Computed values

A pair made of a nitrogen interstitial and boron incorporated on the gallium sublattice in wurtzite GaN (charge +1, spin 1, about Cs symmetry, nucleus: Ga with 4 N at 1.96 to 2.03 Å, 3.37 Å from the atom with the most spin) was studied in PBEsol on HSE06 geometries, where its C$_{Q}$(⁶⁹Ga) equals -9.32 MHz and its integrated spin magnetization in the atom's Voronoi volume equals 0.005 electrons.

Within PBEsol on HSE06 geometries, magnesium incorporated on the gallium sublattice in β-Ga$_{2}$O$_{3}$ (charge +1, spin 1, on the Ga site with 6 O at a mean 2.00 Å, about C1 symmetry, nucleus: Ga with 4 O at 1.81 to 1.90 Å, 3.34 Å from the atom with the most spin) (remark: the sign means little, as η is near 1) is found to have a C$_{Q}$(⁶⁹Ga) of -25.0 MHz.